{"compound": "amorphous TiSi2O6", "system": "one HCl molecule, at one cell's lowest site, centred 3.12 Å from the nearest atom of the undisturbed glass, closest contact H to O 2.18 Å, at rest", "method": "r2SCAN+rVV10", "remark": "a learned potential made the glass; bonds of the glass change; for the intact gas, which may also react with the glass; counted from a lower form of the glass", "Bader charge of the molecule [e]": 0.01, "bond length in the molecule [Å]": 1.291, "largest displacement of an atom of the glass [Å]": 0.56, "strain energy of the glass [eV]": 0.05}
{"compound": "silicon-rich amorphous SiN:H network in which H makes up 13% of the atoms (Si52N56H16 cell)", "system": "one N2 molecule, static structure, most stable location in one simulation box, center-to-nearest-atom distance in undisturbed glass: 2.54 Å, shortest contact: N···H 2.44 Å", "method": "r2SCAN+rVV10", "remark": "the glass is a bond-switching model; for the intact gas, which may also react with the glass", "Bader charge of the molecule [e]": -0.06, "bond length in the molecule [Å]": 1.113, "largest displacement of an atom of the glass [Å]": 0.10, "strain energy of the glass [eV]": 0.02}
{"compound": "CaMgSi2O6 (amorphous)", "system": "one H2O molecule, single-cell bottleneck, center-to-nearest-atom distance 1.93 Å in the pristine glass, closest approach 1.53 Å between H and O, evaluated at the transition state", "method": "r2SCAN+rVV10", "remark": "a learned potential made the glass; bonds of the glass change; for the intact gas, which may also react with the glass; a lower path may be missing", "Bader charge of the molecule [e]": -0.10, "longest bond length in the molecule [Å]": 1.022, "largest displacement of an atom of the glass [Å]": 1.09, "strain energy of the glass [eV]": 1.48}
{"compound": "amorphous ZnSnO3", "system": "one H2O molecule, at one cell's lowest site, centred 1.18 Å from the nearest atom of the undisturbed glass, closest contact H to O 1.39 Å, at rest", "method": "r2SCAN+rVV10", "remark": "a learned potential made the glass; bonds of the glass change; for the intact gas, which may also react with the glass; the energy may include a settling of the glass", "Bader charge of the molecule [e]": 0.01, "longest bond length in the molecule [Å]": 1.055, "largest displacement of an atom of the glass [Å]": 1.50, "strain energy of the glass [eV]": 1.34}